DFT results

formula & symmetry & theory & remark & result \\
\hline
Nb$_{2}$VC$_{2}$ & No. 12 & DFT (r2SCAN) & - & resistivity × MFP, worst axis 17.4 ×10⁻¹⁶ Ω m² \\
BaCu2ZrS4 & I222 & r²SCAN + SOC & - & spin-splitting energy ΔE (VB) 0.00 meV; valence-band linear Rashba/Dresselhaus spin-splitting coefficient 0.09 eV Å; energy separation of the spin-split conduction bands 27 meV \\
WTeCl$_{9}$ & No. 2 & r²SCAN+U+rVV10 & - & heat of formation -0.84 eV per atom \\
Sc2Cu4As5 & I4/mmm & DFT (r2SCAN) & - & Sc 3d orbital occupancy per atom 1.9; occupied Sc 3d band centre relative to E$_{F}$ -2.52 eV; Cu 3d orbital occupancy per atom 9.7; occupied Cu 3d band centre relative to E$_{F}$ -3.12 eV; As 4s orbital occupancy per atom 1.7; occupied As 4s band centre relative to E$_{F}$ -11.32 eV \\
Nb$_{2}$Rh$_{9}$Ga & No. 123 & DFT (r2SCAN) & - & calculated electronic band gap 0.00 eV \\
TaW$_{3}$ & No. 63 & DFT (r2SCAN) & - & average QTAIM charge of Ta 0.78 e; average QTAIM charge of W -0.26 e \\
LaAgZnGe$_{2}$ & No. 119 & DFT (r2SCAN) & - & Ge–Ge nearest-neighbor distance 2.50 Å; d$_{NN}$(Ag–Ge) 2.62 Å; d$_{NN}$(Zn–Ge) 2.62 Å; d$_{NN}$(La–Ge) 3.31 Å \\
AgCu2MnSe4 & I-42m & DFT (r2SCAN) & - & heat of formation -0.31 eV per atom \\
LaC & No. 12 & r²SCAN+rVV10 & - & ratio of absorption cross-section to particle volume for a small sphere suspended in water at wavelengths of 400 to 700 nm 34 μm²/μm³; ratio of absorption cross-section to particle volume for a small sphere suspended in water at wavelengths of 700 to 1350 nm 8.6 μm²/μm³ \\
K$_{2}$CdPH & No. 11 & DFT (r2SCAN) & - & formation energy relative to the convex hull 2 meV/atom; cohesive energy of the solid 2.10 eV per atom; density 3.05 g/cc \\
Rb₂AsBr₅ & I4mm, tetragonal & hybrid DFT (HSE06) & - & calculated lowest direct bandgap 3.60 eV; calculated energy gap including spin-orbit interaction 3.28 eV \\
HfCoSi$_{3}$ & No. 65 & DFT (r2SCAN) & metallic, and in good metals electrons carry most of the heat & K/μ 1.68; longitudinal wave velocity 6.43 km/s; v$_{t}$ 3.70 km/s; average elastic wave velocity v$_{m}$ 4.11 km/s; θ$_{Debye}$ 501 K; κ$_{L}$,min 1.3 W/mK \\
Mn2Ni9Pd & P4/mmm & DFT (r2SCAN) & - & elastic shear modulus 94.2 GPa; Young's modulus E 243 GPa; Poisson's ratio (μ) 0.29; density 9.05 g/cc; bulk modulus 194 GPa; universal anisotropic index 1.0 \\
Sr$_{2}$OsH$_{6}$ & No. 225 & r²SCAN + SOC & - & r²SCAN energy gap with spin-orbit interaction 2.53 eV \\
PtIn$_{6}$Bi$_{2}$ & No. 189 & r²SCAN+rVV10 & - & cell volume per atom 26.1 Å³ per atom \\
C$_{4}$H$_{16}$Cl$_{6}$N$_{2}$Ti & No. 58 & r²SCAN+rVV10 & - & effective mass of electrons 9.80 m_e \\